DFT results

In experiments on unstrained AlSb (F-43m), the static permittivity is 11 (300 K). DFT (PBEsol) predicts that cubic AlSb (+1.5% biaxial strain in the (111) plane) (remark: doubtful) has a total (electronic + ionic) dielectric constant of 13.7.

DFT (PBE) predicts that β-Sn3N4 (P63/m) (-2% biaxial strain in the (0001) plane) has a strain energy of 8.807 meV atom⁻¹ and an average in-plane stress (tensile positive) of -4.045 GPa.

DFT (PBEsol) gives Al2PAs (R3m) (at 3 GPa) a calculated electronic band gap of 1.17 eV.

PET-OMat-S (machine-learned potential) predicts that Ga2NAs (Pmn21) has a ΔHf of -0.21 eV atom⁻¹.